Ru2RhAl3 (Cmmm) by optB88-vdW (remark: without LO-TO splitting) => highest optical phonon frequency at Γ 328 cm-1